Relaxed structures from a DFT study of In on Ga's site at the perfect basal screw dislocation in GaN (P63mc)

They can include metastable forms and reference structures, such as a clean host or a free molecule. Learned potentials proposed many of the starting structures, and made any amorphous part.

The defect in the dipole's cell (Ga287InN288), relaxed in r2SCAN:
576
Lattice="16.6421 -15.5336 1.5917 16.5744 15.5336 -1.592 0 0 12.7345" pbc="T T T"
N 23.28 7.442 -0.685
Ga 10.359 8.082 -0.625
N 12.203 7.448 -0.474
Ga 21.444 8.09 -0.515
N 21.439 10.044 -0.495
Ga 12.21 10.67 -0.487
N 21.433 4.874 -0.407
Ga 12.216 5.495 -0.417
N 17.895 7.405 -0.41
In 15.899 8.082 -0.399
N 15.901 10.195 -0.402
Ga 17.761 10.718 -0.397
N 15.905 4.886 -0.314
Ga 17.773 5.477 -0.325
N 17.748 12.661 -0.322
Ga 15.896 13.269 -0.298
N 12.199 2.253 -0.185
Ga 21.404 2.923 -0.246
N 17.724 2.276 -0.137
Ga 15.892 2.921 -0.146
N 15.928 -0.319 0.137
Ga 17.756 0.328 0.112
N 21.448 -0.322 0.203
Ga 12.238 0.311 0.18
N 3.861 2.278 0.209
Ga 29.744 2.915 0.194
N 17.768 -2.904 0.324
Ga 15.929 -2.269 0.299
Ga 23.254 0.349 0.276
N 26.002 2.248 0.35
N 12.246 -2.919 0.39
Ga 21.462 -2.273 0.419
N 10.428 -0.328 0.378
Ga 10.413 -2.271 0.533
N 23.298 -2.894 0.629
Ga 7.608 2.903 0.563
N 7.609 4.852 0.612
Ga 26.054 5.49 0.63
N 10.405 -5.499 0.654
Ga 23.307 -4.849 0.656
N 27.011 -5.499 0.941
Ga 6.703 -4.848 0.939
Ga 24.209 8.085 0.886
N 6.692 -2.893 0.965
Ga 24.219 2.903 1.033
N 24.224 4.852 0.983
Ga 9.439 5.488 0.966
N 9.424 7.442 0.952
Ga 27.02 -2.268 1.061
N 20.537 7.459 1.104
N 13.136 10.035 1.113
Ga 20.511 10.682 1.115
N 28.854 -2.915 1.204
Ga 4.856 -2.269 1.175
N 27.037 -0.323 1.216
N 9.39 2.245 1.243
N 13.13 4.842 1.201
Ga 20.511 5.51 1.191
Ga 13.097 8.083 1.151
Ga 18.705 8.094 1.192
N 18.669 10.047 1.185
Ga 14.965 10.712 1.208
Ga 6.644 0.351 1.318
N 18.676 4.858 1.284
Ga 14.965 5.471 1.291
N 14.894 7.401 1.324
N 14.969 12.654 1.288
Ga 18.664 13.279 1.282
N 4.838 -0.318 1.391
Ga 28.846 0.324 1.412
N 20.473 2.269 1.386
Ga 13.127 2.9 1.399
Ga 18.65 2.912 1.438
N 32.536 -0.312 1.456
Ga 1.149 0.331 1.481
N 14.967 2.271 1.46
N 15.002 -13.26 1.724
N 18.686 -0.317 1.729
Ga 15 0.321 1.71
Ga 20.512 0.336 1.746
Ga 18.679 -12.61 1.752
N 13.176 -0.324 1.788
N 28.812 2.267 1.777
Ga 4.794 2.928 1.841
N 18.697 -10.66 1.912
Ga 15.016 -10.03 1.921
N 15.008 -2.91 1.907
Ga 18.692 -2.267 1.907
Ga 26.986 2.909 1.944
N 13.181 -10.672 1.987
Ga 20.533 -10.02 1.999
N 15.009 -8.08 1.993
Ga 18.693 -7.438 2.009
N 18.697 -5.488 1.999
Ga 15.009 -4.859 1.994
N 20.53 -2.902 2.011
Ga 13.171 -2.273 1.955
N 24.295 -0.313 2.02
Ga 9.444 0.317 1.961
N 6.588 2.242 2.026
N 20.532 -8.072 2.095
Ga 13.17 -7.447 2.061
N 13.172 -5.499 2.076
Ga 20.537 -4.854 2.073
N 9.47 -8.091 2.236
N 9.464 -2.907 2.167
Ga 24.248 -2.257 2.231
N 26.998 4.852 2.181
Ga 6.66 5.49 2.194
Ga 24.231 -7.448 2.302
N 24.24 -5.493 2.27
Ga 9.474 -4.857 2.259
N 7.636 -5.493 2.509
Ga 26.078 -4.856 2.519
Ga 7.641 -2.256 2.546
N 23.284 7.442 2.503
N 26.07 -2.906 2.611
N 10.379 4.847 2.6
Ga 23.278 5.489 2.587
Ga 10.344 8.083 2.565
N 12.173 7.445 2.728
Ga 21.452 8.093 2.678
N 21.441 10.046 2.691
Ga 12.205 10.67 2.699
N 3.925 -2.9 2.768
Ga 29.772 -2.26 2.824
N 7.687 -0.313 2.758
Ga 26.053 0.319 2.817
N 23.201 2.241 2.754
Ga 10.374 2.904 2.834
N 21.437 4.874 2.78
Ga 12.21 5.496 2.77
N 17.739 7.458 2.773
Ga 15.891 8.09 2.822
N 15.899 10.043 2.783
Ga 17.739 10.682 2.785
Ga 21.405 2.924 2.938
N 15.91 4.849 2.882
Ga 17.742 5.504 2.859
N 17.735 12.634 2.861
Ga 15.897 13.278 2.892
N 2.079 -0.307 3.05
N 29.781 -0.314 2.99
Ga 3.903 0.343 3.032
N 12.2 2.257 3.002
N 17.726 2.267 3.05
Ga 15.894 2.904 3.043
Ga 31.608 0.325 3.065
N 17.757 -13.256 3.322
Ga 15.926 -12.617 3.331
N 15.928 -0.32 3.32
Ga 17.758 0.323 3.297
N 21.447 -0.321 3.387
Ga 12.239 0.314 3.365
N 3.86 2.277 3.393
Ga 29.744 2.914 3.379
N 15.938 -10.667 3.499
Ga 17.773 -10.024 3.51
N 17.768 -2.903 3.507
Ga 15.929 -2.269 3.483
Ga 23.253 0.349 3.46
N 26.002 2.248 3.534
N 21.461 -10.656 3.592
Ga 12.255 -10.033 3.603
N 17.771 -8.075 3.593
Ga 15.931 -7.442 3.585
N 15.934 -5.492 3.587
Ga 17.772 -4.854 3.582
N 12.246 -2.919 3.573
Ga 21.462 -2.272 3.603
N 10.428 -0.326 3.562
N 12.243 -8.083 3.661
Ga 21.462 -7.442 3.702
N 21.468 -5.489 3.681
Ga 12.245 -4.866 3.673
Ga 10.413 -2.27 3.717
Ga 7.606 2.903 3.746
Ga 10.403 -7.451 3.813
N 10.406 -5.499 3.838
Ga 23.307 -4.848 3.839
N 23.298 -2.894 3.813
N 7.607 4.852 3.796
Ga 26.055 5.49 3.814
N 23.298 -8.09 3.873
N 27.007 -5.498 4.125
Ga 6.705 -4.847 4.124
N 6.693 -2.893 4.149
N 9.414 7.441 4.141
Ga 24.212 8.086 4.072
Ga 27.019 -2.268 4.246
Ga 24.22 2.902 4.217
N 24.226 4.852 4.168
Ga 9.436 5.489 4.15
N 20.505 7.461 4.275
Ga 13.127 8.083 4.312
N 13.137 10.034 4.294
Ga 20.506 10.681 4.297
N 28.851 -2.916 4.388
Ga 4.857 -2.27 4.36
N 27.037 -0.324 4.4
N 9.389 2.246 4.428
N 13.145 4.856 4.382
Ga 20.504 5.511 4.371
N 14.968 7.448 4.399
Ga 18.665 8.094 4.361
N 18.665 10.046 4.369
Ga 14.974 10.678 4.377
Ga 6.644 0.35 4.503
N 18.667 4.871 4.458
Ga 14.981 5.498 4.453
N 14.974 12.628 4.463
Ga 18.659 13.269 4.461
N 4.838 -0.319 4.575
N 32.537 -0.309 4.642
Ga 28.847 0.321 4.597
N 14.966 2.264 4.646
N 20.47 2.273 4.57
Ga 13.134 2.909 4.582
Ga 18.647 2.92 4.617
Ga 1.149 0.334 4.667
N 15.002 -13.26 4.908
Ga 18.679 -12.61 4.936
N 18.687 -0.319 4.914
Ga 14.999 0.318 4.895
Ga 20.51 0.338 4.93
N 13.175 -0.326 4.972
N 28.813 2.264 4.961
Ga 4.793 2.927 5.025
N 18.696 -10.66 5.096
Ga 15.016 -10.03 5.105
N 15.008 -2.91 5.09
Ga 13.17 -2.274 5.139
Ga 18.692 -2.268 5.092
Ga 9.444 0.318 5.145
Ga 26.987 2.908 5.128
N 13.181 -10.673 5.171
Ga 20.532 -10.02 5.183
N 15.01 -8.08 5.177
Ga 13.17 -7.447 5.245
Ga 18.693 -7.438 5.192
N 18.697 -5.488 5.183
Ga 15.009 -4.859 5.177
N 20.53 -2.903 5.195
N 24.295 -0.313 5.203
N 6.588 2.242 5.21
N 20.531 -8.072 5.279
N 13.172 -5.499 5.259
Ga 20.537 -4.855 5.256
N 9.472 -8.091 5.42
Ga 9.475 -4.857 5.443
N 9.464 -2.907 5.35
Ga 24.247 -2.256 5.415
N 26.999 4.851 5.365
Ga 6.658 5.489 5.377
Ga 24.225 -7.448 5.488
N 24.238 -5.493 5.454
N 7.638 -5.493 5.693
Ga 26.076 -4.856 5.704
Ga 7.642 -2.256 5.731
N 23.273 7.443 5.681
Ga 10.357 8.082 5.741
N 26.069 -2.906 5.796
N 10.384 4.849 5.781
Ga 23.275 5.489 5.769
N 7.687 -0.313 5.942
N 23.199 2.241 5.937
Ga 12.216 5.498 5.95
N 12.196 7.448 5.893
Ga 21.436 8.092 5.851
N 21.437 10.045 5.872
Ga 12.208 10.668 5.88
N 3.922 -2.901 5.95
Ga 29.778 -2.27 6.006
Ga 26.053 0.319 6
Ga 10.375 2.905 6.016
N 21.433 4.876 5.96
Ga 17.741 5.506 6.042
N 17.74 7.458 5.959
Ga 15.899 8.093 5.968
N 15.902 10.044 5.965
Ga 17.74 10.682 5.97
N 17.735 12.632 6.045
Ga 21.404 2.925 6.121
N 15.907 4.858 6.053
Ga 15.896 13.268 6.069
N 2.078 -0.314 6.231
N 29.784 -0.321 6.173
Ga 3.901 0.34 6.216
N 12.202 2.26 6.183
N 17.724 2.271 6.231
Ga 15.892 2.91 6.222
Ga 31.608 0.326 6.251
N 17.758 -13.255 6.506
Ga 15.925 -12.617 6.515
N 15.929 -0.322 6.503
Ga 12.24 0.315 6.548
Ga 17.757 0.325 6.48
N 21.446 -0.321 6.57
Ga 23.253 0.349 6.643
N 3.859 2.275 6.577
Ga 29.743 2.914 6.563
N 15.938 -10.667 6.683
Ga 17.773 -10.024 6.694
N 17.768 -2.905 6.691
Ga 15.93 -2.271 6.666
N 10.429 -0.326 6.746
N 26.002 2.248 6.717
N 21.46 -10.657 6.776
Ga 12.255 -10.034 6.787
N 12.244 -8.084 6.844
N 17.771 -8.075 6.777
Ga 15.931 -7.442 6.768
N 15.934 -5.493 6.771
Ga 17.772 -4.855 6.766
N 12.246 -2.92 6.757
Ga 21.461 -2.271 6.786
Ga 21.459 -7.442 6.886
N 21.467 -5.489 6.864
Ga 12.245 -4.866 6.856
Ga 10.414 -2.27 6.9
Ga 7.607 2.902 6.929
Ga 10.405 -7.451 6.997
N 10.406 -5.499 7.021
Ga 23.305 -4.848 7.023
N 23.297 -2.893 6.997
N 7.608 4.851 6.978
Ga 26.054 5.49 6.996
N 23.293 -8.091 7.057
Ga 24.209 8.085 7.25
N 27.009 -5.499 7.307
Ga 6.702 -4.848 7.306
N 6.691 -2.893 7.332
N 24.225 4.851 7.349
Ga 9.438 5.488 7.331
N 9.418 7.441 7.315
Ga 27.02 -2.268 7.428
Ga 24.219 2.902 7.399
Ga 4.855 -2.27 7.542
N 14.968 7.448 7.537
N 20.505 7.461 7.457
Ga 13.127 8.084 7.487
Ga 18.665 8.094 7.543
N 13.136 10.035 7.477
Ga 20.506 10.68 7.48
N 28.853 -2.918 7.571
N 27.038 -0.324 7.583
N 9.39 2.245 7.609
N 13.145 4.856 7.566
N 18.667 4.871 7.638
Ga 14.981 5.499 7.627
Ga 20.504 5.511 7.553
N 18.665 10.046 7.554
Ga 14.974 10.679 7.556
N 14.974 12.628 7.644
Ga 18.659 13.269 7.645
Ga 6.644 0.35 7.686
N 4.838 -0.319 7.758
N 32.536 -0.315 7.824
Ga 1.148 0.33 7.848
Ga 28.848 0.319 7.78
N 14.965 2.263 7.825
N 20.47 2.272 7.752
Ga 13.133 2.908 7.765
Ga 18.647 2.92 7.799
N 15.002 -13.26 8.092
Ga 18.679 -12.61 8.12
N 18.687 -0.32 8.096
Ga 14.999 0.316 8.077
Ga 20.51 0.337 8.113
N 28.812 2.264 8.144
N 13.175 -0.328 8.154
Ga 4.793 2.927 8.208
N 18.696 -10.66 8.28
Ga 15.016 -10.03 8.288
N 15.009 -2.911 8.274
Ga 13.17 -2.275 8.322
Ga 18.692 -2.269 8.274
Ga 9.444 0.317 8.328
Ga 26.986 2.908 8.311
N 13.182 -10.673 8.355
Ga 20.532 -10.02 8.367
N 15.01 -8.08 8.361
Ga 13.17 -7.447 8.429
Ga 18.693 -7.438 8.376
N 13.172 -5.499 8.443
N 18.696 -5.488 8.367
Ga 15.01 -4.859 8.361
Ga 20.537 -4.855 8.44
N 20.53 -2.903 8.378
N 24.296 -0.313 8.386
N 6.588 2.242 8.394
N 20.531 -8.072 8.464
N 9.464 -2.907 8.533
N 26.998 4.851 8.548
N 9.47 -8.091 8.601
N 24.239 -5.493 8.636
Ga 9.474 -4.857 8.625
Ga 24.247 -2.256 8.598
Ga 6.661 5.489 8.561
Ga 24.227 -7.448 8.668
N 7.637 -5.493 8.875
Ga 26.076 -4.856 8.885
Ga 7.641 -2.256 8.913
N 23.281 7.442 8.861
Ga 10.347 8.083 8.917
N 26.069 -2.906 8.978
N 10.381 4.846 8.963
Ga 23.277 5.488 8.95
Ga 21.449 8.092 9.027
N 3.922 -2.901 9.134
N 7.687 -0.312 9.125
N 23.2 2.24 9.12
N 21.436 4.873 9.14
Ga 12.21 5.496 9.13
N 12.177 7.446 9.058
N 17.739 7.458 9.144
Ga 15.891 8.09 9.114
N 15.898 10.043 9.148
N 21.44 10.046 9.053
Ga 12.204 10.671 9.061
Ga 29.777 -2.27 9.189
Ga 26.053 0.319 9.183
Ga 10.374 2.904 9.199
N 15.911 4.846 9.225
Ga 17.742 5.504 9.225
Ga 17.739 10.682 9.155
N 17.734 12.635 9.23
Ga 15.897 13.28 9.247
Ga 21.405 2.923 9.303
N 2.078 -0.314 9.414
N 29.784 -0.321 9.356
Ga 3.902 0.341 9.399
Ga 31.607 0.328 9.431
N 12.2 2.255 9.363
N 17.725 2.264 9.411
Ga 15.895 2.902 9.399
N 17.757 -13.257 9.69
Ga 15.926 -12.616 9.698
N 15.927 -0.32 9.688
Ga 12.239 0.311 9.73
Ga 17.757 0.321 9.662
Ga 29.743 2.915 9.745
N 21.447 -0.322 9.753
Ga 23.253 0.349 9.827
N 3.859 2.276 9.76
N 15.938 -10.667 9.867
Ga 17.773 -10.023 9.877
Ga 17.772 -4.854 9.95
N 12.246 -2.92 9.941
N 17.768 -2.903 9.875
Ga 15.929 -2.269 9.85
N 10.428 -0.327 9.929
N 26.001 2.248 9.901
N 21.461 -10.657 9.96
Ga 12.254 -10.033 9.97
N 12.242 -8.083 10.028
N 17.771 -8.074 9.961
Ga 15.931 -7.442 9.952
N 15.934 -5.492 9.955
N 21.468 -5.489 10.048
Ga 12.245 -4.866 10.04
Ga 21.462 -2.273 9.97
Ga 21.462 -7.442 10.07
Ga 10.413 -2.27 10.084
Ga 7.608 2.903 10.113
N 23.298 -8.09 10.24
Ga 10.402 -7.451 10.18
N 10.405 -5.499 10.205
Ga 23.307 -4.849 10.207
N 23.298 -2.894 10.18
N 7.609 4.852 10.163
Ga 26.054 5.49 10.18
Ga 24.208 8.085 10.435
N 27.007 -5.498 10.49
Ga 6.704 -4.847 10.489
N 6.692 -2.893 10.515
N 24.224 4.852 10.533
Ga 9.44 5.489 10.516
N 9.424 7.442 10.503
Ga 27.018 -2.267 10.611
Ga 24.219 2.902 10.583
N 14.896 7.397 10.612
N 20.534 7.458 10.629
Ga 13.098 8.085 10.649
Ga 4.856 -2.269 10.725
N 13.13 4.842 10.747
Ga 20.509 5.509 10.733
Ga 18.704 8.094 10.711
N 13.135 10.037 10.658
N 18.669 10.047 10.737
Ga 14.964 10.714 10.725
Ga 20.511 10.682 10.662
N 28.851 -2.916 10.753
N 27.037 -0.323 10.766
N 9.39 2.246 10.794
N 18.676 4.853 10.811
Ga 14.964 5.47 10.788
N 14.967 12.656 10.818
Ga 18.664 13.281 10.824
N 4.839 -0.318 10.941
Ga 6.645 0.351 10.869
N 20.474 2.268 10.936
Ga 13.127 2.9 10.948
N 32.538 -0.307 11.004
Ga 1.15 0.337 11.03
Ga 28.847 0.322 10.962
N 14.968 2.272 11.012
Ga 18.65 2.909 10.978
N 15.001 -13.259 11.274
Ga 18.679 -12.609 11.303
N 13.176 -0.325 11.338
N 18.686 -0.317 11.281
Ga 15 0.321 11.263
Ga 20.512 0.335 11.297
N 28.812 2.266 11.327
Ga 4.794 2.928 11.391
N 13.181 -10.672 11.538
N 18.697 -10.659 11.463
Ga 15.016 -10.029 11.472
N 15.009 -8.079 11.544
Ga 15.009 -4.859 11.545
N 15.009 -2.91 11.458
Ga 13.171 -2.274 11.505
Ga 18.692 -2.267 11.459
Ga 9.444 0.317 11.512
Ga 26.986 2.909 11.495
Ga 20.533 -10.02 11.55
N 20.532 -8.072 11.647
Ga 13.169 -7.447 11.612
Ga 18.693 -7.438 11.56
N 13.172 -5.499 11.627
N 18.697 -5.488 11.55
Ga 20.537 -4.855 11.624
N 20.53 -2.902 11.562
N 24.296 -0.313 11.57
N 6.588 2.242 11.577
N 9.463 -2.908 11.717
N 26.998 4.851 11.732
Ga 6.661 5.489 11.744
N 9.469 -8.091 11.786
N 24.24 -5.494 11.821
Ga 9.473 -4.858 11.809
Ga 24.248 -2.257 11.782
Ga 24.231 -7.449 11.854
N 7.636 -5.494 12.059
Ga 26.078 -4.856 12.07
Ga 7.641 -2.256 12.097
N 10.383 4.849 12.149
Ga 23.275 5.489 12.136
N 26.071 -2.906 12.162
N 3.925 -2.899 12.316
N 7.687 -0.312 12.308
N 23.2 2.241 12.304
Ga 29.771 -2.259 12.371
Ga 26.053 0.319 12.367
Ga 10.374 2.905 12.384
N 29.78 -0.313 12.54
N 2.08 -0.305 12.595
Ga 3.904 0.344 12.582
Ga 31.608 0.325 12.616
N 17.757 -13.253 12.872
Ga 15.925 -12.616 12.882
N 15.938 -10.666 13.05
N 21.461 -10.656 13.143
Ga 17.773 -10.024 13.061
N 17.771 -8.075 13.145
Ga 15.931 -7.442 13.136
N 15.934 -5.493 13.138
Ga 17.772 -4.854 13.133
Ga 12.254 -10.033 13.154
N 12.242 -8.083 13.211
N 21.468 -5.489 13.232
Ga 12.245 -4.866 13.224
Ga 21.463 -7.441 13.253
N 23.298 -8.09 13.424
Ga 10.402 -7.451 13.364
